The reaction O-TiCl3* + H2O → O-TiCl2(OH)* + HCl (co-reactant's ligand exchange; following O-H* + TiCl4 → O-TiCl3* + HCl; the grafted Ti is bonded to two O of the surface) on hydroxylated monoclinic HfO2(-111), with 2.3 terminal OH and 2.3 bridging OH per nm² (1.31 nm² cell) was studied in r²SCAN+rVV10 (remark: the saddle covers only part of the step; charges from the smooth valence density), where its Bader partial charge q of the Ti reaction center in the transition state equals 2.17 e, its Bader partial charge q of the Cl reaction center in the transition state equals -0.73 e, its Bader partial charge q of the O reaction center in the transition state equals -1.32 e and its Bader partial charge q of the H reaction center in the transition state equals 0.66 e.